First-principles data

MgCdSTe [Pmm2], -3% biaxial strain in the (001) plane
functional: DFT (r2SCAN)
volume: 28.3 Å³/atom

Mg3CuAg2 [P4/mmm]
functional: DFT (r2SCAN)
volume: 17.1 Å³/atom

BeZn3Te4 [P-43m]
functional: hybrid DFT (HSE06)
volume: 27.2 Å³/atom

Ti3Zn2Sn [P4/mmm]
functional: HSEsol
volume: 16.1 Å³/atom

InGa2P2As [I-4m2], under biaxial strain of +1.2% in the (001) plane
functional: GFN1-xTB (tight binding)
volume: 23.9 Å³/atom

Ta2NbMo3 [P4/mmm]
functional: LAK
volume: 17.5 Å³/atom

NaAgCaPbCl6 [R3]
functional: DFT-PBEsol
volume: 26.4 Å³/atom

ZrNbN2 [Pmma]
functional: PET-OMat-S (machine-learned potential)
volume: 11.5 Å³/atom

AgCr4NiS8 [F-43m]
functional: PET-OMat-S (machine-learned potential)
volume: 17.5 Å³/atom

Ta2NbIr [Ama2]
functional: GAM
volume: 17.1 Å³/atom

Ag2Cu2TiTe4 [I-42m], -1.5% biaxial strain in the (001) plane
functional: DFT (r2SCAN)
volume: 26.2 Å³/atom

TeSe3O [P1], -2% biaxial strain in the (010) plane
functional: MACE-MPA-0 (machine-learned potential)
volume: 28.1 Å³/atom